Calculated properties

Formula & System & Theory & Remark & Distance between the attacked Si and the F of the molecule [angstrom] \\
\hline
organosilicate glass (SiCOH) with one methyl group to each Si (modelled as Si22C22O33H66) & reaction Si-CH3 + HF → Si-F + CH4 of one molecule with one Si-CH3 bond, at one 1.86 Å bond picked for a low transition state, with the attacked Si bonded to 2 O and 2 C, and the leaving C to 3 H and 1 Si at angles of 110°, 111° and 112° to the bond, in the product & r2SCAN+rVV10 & the glass is a bond-switching model & 1.61 \\